[DFT-LDA] LaOH in F-43m, (110) surface, 6.0 Å film: VBM depth below vacuum = 4.39 eV
[r2SCAN+SOC] Hf3GaN2 in P63/mmc, C substituting for N, 1 in 16 (remark: doubtful: it includes the strain energy of another functional's geometry): energy of substitution = 1.29 eV
[WC] CsNaHgTe2 in I-4m2, (100) surface, 11.9 Å film: electron affinity χ = 3.33 eV
[WC] orthorhombic SnPtS2Te2 in Imm2, no. 44, (110) slab, d_slab = 10.8 Å: computed minimum direct band gap = 0.328 eV
[DFT (PBEsol)] BaSr2Zn, thin (110)-oriented layer, approximately 8 Å thick, indexed in the ordered unit cell, with La on the outermost Ba sites: workfunction = 2.75 eV
[DFT (PBEsol)] hexagonal TiPo in P6_3/mmc, no. 194, (10-10) slab, d_slab = 12.9 Å: surface energy per unit area = 0.38 J/m²
[r2SCAN meta-GGA] trigonal ZrCo3Ni3Ge6 in P31m, no. 157, neutral vacant Ni site, periodic cell with 39 atoms: density of states N(E) averaged over approximately EF ± 0.4 eV = 0.570 states/eV per atom
[r2SCAN meta-GGA] Sc2VAlO6 in R3, Ge substituting for Al, 1 in 4: energy of substitution = 4.68 eV